DFT results

Sc2Se3 (Immm) by DFT (r2SCAN) => low-frequency dielectric constant 20